pristine (1̄11) facet of m-HfO₂, I atom (bonded to Hf, and to 2 Hf of the surface) of intact adsorbed HfI4, coverage 0.76 per nm²
functional: PBEsol ΔSCF on r2SCAN+rVV10 geometries
remark: its lab check passed, but had no case like this
core-level I 3d5/2 binding energy (from the vacuum level of the adsorbate-free surface, calibrated to one measured line): 624.71 eV

C-type (bixbyite) In₂O₃(111) without adsorbates, I atom (bonded to 2 In of the surface) of reacted SiH2I2 (split into H2ISi (on O) and I (on In)), coverage 0.56 per nm²
functional: HSE06 ΔSCF on r2SCAN+rVV10 geometries
remark: its lab check passed, but had no case like this; other products may be lower
core-level I 3d5/2 binding energy (from the vacuum level of the adsorbate-free surface, calibrated to one measured line): 624.53 eV